When PbHg₁₀RuSe₄S₈ (P1, #1) is calculated with r2SCAN+rVV10, the shear modulus is 15 GPa and the Young's modulus is 39 GPa.
We ran r²SCAN on ScNb₅C₆ (C2/m, #12) and found that its shear modulus is 209 GPa and its Young's modulus is 506 GPa.
We ran r²SCAN on Ba₃Y₂Zr₂Si₁₆N₂₈ (Cm, #8) and found that its shear modulus is 121 GPa and its Young's modulus is 302 GPa.
We ran r²SCAN on Sm2ErAu3Sb4 (I-42d) and found that its shear modulus is 43 GPa and its Young's modulus is 110 GPa.
When Ga₂Zr₇N₇ (P4/nmm, #129) is calculated with r²SCAN, the shear modulus is 114 GPa and the Young's modulus is 284 GPa.
When metamunirite (NaVO₃) is calculated with r2SCAN+U, the shear modulus is 22 GPa and the Young's modulus is 58 GPa.
When Mg₂WMoN₄ (Pmmn, #59) is calculated with r²SCAN, the shear modulus is 208 GPa and the Young's modulus is 496 GPa.
When ThGeO (Pmmm, #47) is calculated with r²SCAN, the shear modulus is 41 GPa and the Young's modulus is 111 GPa.
We ran r²SCAN on Ti₃Ir₂SnO (Fd-3m, #227) and found that its shear modulus is 87 GPa and its Young's modulus is 228 GPa.
When LiFe₂Ir₄Ga (P4/mmm, #123) is calculated with r²SCAN, the shear modulus is 112 GPa and the Young's modulus is 289 GPa.
We ran r2SCAN+rVV10 on Mg₃In₄ (Cmmm, #65) and found that its shear modulus is 21 GPa and its Young's modulus is 54 GPa.
We ran r²SCAN on NaSiB₃ (R-3m, #166) and found that its shear modulus is 74 GPa and its Young's modulus is 182 GPa.
When Mn3P (I-4) is calculated with r²SCAN, the shear modulus is 62 GPa and the Young's modulus is 147 GPa.
We ran r2SCAN+rVV10 on Na₂Si₄O₉ (P2₁/c, #14) and found that its shear modulus is 33 GPa and its Young's modulus is 76 GPa.
When MgAl₂SiN₄ (Pc, #7) is calculated with r²SCAN, the shear modulus is 121 GPa and the Young's modulus is 301 GPa.
We ran r²SCAN on LiCo₂Ni₂ (P-3m1, #164) and found that its shear modulus is 55 GPa and its Young's modulus is 145 GPa.
When Ni₅InTe₂ (I4/mmm, #139) is calculated with r²SCAN, the shear modulus is 23 GPa and the Young's modulus is 56 GPa.
As measured, AuSn4 (phase not stated) has a Young's modulus of 71.1 GPa (polycrystal, resonance). When eta-AuSn4 (Ccce) is calculated with r2SCAN+rVV10, the shear modulus is 13 GPa and the Young's modulus is 37 GPa.
When Ba₂MgMoO₆ (Fm-3m, #225) is calculated with r2SCAN+U, the shear modulus is 82 GPa and the Young's modulus is 204 GPa.
When Ru₅Al₈ (I4/mmm, #139) is calculated with r²SCAN, the shear modulus is 121 GPa and the Young's modulus is 301 GPa.
We ran r2SCAN+rVV10 on Ta2WMo2O14 (Pmn21) and found that its shear modulus is 62 GPa and its Young's modulus is 165 GPa.
We ran r²SCAN on ThSbSe (P4/nmm, #129) and found that its shear modulus is 40 GPa and its Young's modulus is 103 GPa.
When Cs₂LuYSi₂S₈ (P2₁, #4) is calculated with r²SCAN, the shear modulus is 14 GPa and the Young's modulus is 36 GPa.
We ran r²SCAN on Fe₆Ni₁₆Si₇ (Fm-3m, #225) and found that its shear modulus is 93 GPa and its Young's modulus is 242 GPa.